Computed values

A loss peak (mostly the O-H stretch of weakly hydrogen-bonded OH bonded to Si) in the infrared difference spectrum (after less before, reacting groups only, field normal to the surface, 20 cm-1 line width) of the step O-SiMe3* + BCl3 → O-BCl2* + SiMe3Cl (earlier: SiMe3(NMe2) binds at O-H and loses NMe2 as HNMe2) on OH-terminated α-cristobalite SiO2(101) with 4.9 single Si-OH groups per nm² (slab model with a cell area of 1.6 nm²) was studied in r2SCAN+rVV10 (remark: not checked against measurements; the product may have lower forms), where its I_IR lost per cell (one line of equal height) equals 45 km/mol.